According to r2SCAN, zinc-blende SiC (3C, F-43m) with 3.12% Ga substitution on the C sublattice (1.5×10²¹ dopants/cm³) (periodic neutral impurities, r2SCAN lattice of the undoped host, spin-orbit coupling neglected) (remark: not checked against measurements; the valence band edge is ill-defined) has a calculated mean energy of the second-lowest minority-spin impurity band in the gap (above the valence band edge) of 1.12 eV, a calculated bottom of the second-lowest minority-spin impurity band in the gap (above the valence band edge) of 1.00 eV, a calculated top of the second-lowest minority-spin impurity band in the gap (above the valence band edge) of 1.31 eV, a filling of the second-lowest minority-spin impurity band in the gap of 52 %, a share on Ga of the second-lowest minority-spin impurity band in the gap of 30 % and a projection of the second-lowest minority-spin in-gap impurity band onto the atoms adjacent to Ga of 24 %. At the LAK on r2SCAN geometries level, zinc-blende SiC (3C, F-43m) with 3.12% Al substitution on the C sublattice (1.5×10²¹ dopants/cm³) (periodic neutral impurities, r2SCAN lattice of the undoped host, spin-orbit coupling neglected) (remark: not checked against measurements; the valence band edge is ill-defined) shows a calculated mean energy of the second-lowest minority-spin impurity band in the gap (above the valence band edge) of 1.39 eV, a calculated bottom of the second-lowest minority-spin impurity band in the gap (above the valence band edge) of 1.29 eV, a calculated top of the second-lowest minority-spin impurity band in the gap (above the valence band edge) of 1.56 eV, a filling of the second-lowest minority-spin impurity band in the gap of 52 %, a share on Al of the second-lowest minority-spin impurity band in the gap of 20 % and a projection of the second-lowest minority-spin in-gap impurity band onto the atoms adjacent to Al of 31 %. According to HSE06 on r2SCAN geometries, hexagonal SiC (4H, P6₃mc) with 1.3×10²¹ N atoms/cm³ occupying 2.78% of the Si positions (periodic neutral impurity centers of C1h symmetry, pseudo-cubic site with a first shell of 4 C, pristine r2SCAN lattice vectors, non-SOC calculation) (remark: not checked against measurements; another form is close in energy, and other methods may prefer it; the valence band edge is ill-defined) has a calculated mean energy of the second-lowest minority-spin impurity band in the gap (above the valence band edge) of 2.65 eV, a calculated bottom of the second-lowest minority-spin impurity band in the gap (above the valence band edge) of 2.25 eV, a calculated top of the second-lowest minority-spin impurity band in the gap (above the valence band edge) of 2.95 eV, a filling of the second-lowest minority-spin impurity band in the gap of 0.0 %, a share on N of the second-lowest minority-spin impurity band in the gap of 25 % and a projection of the second-lowest minority-spin in-gap impurity band onto the atoms adjacent to N of 30 %.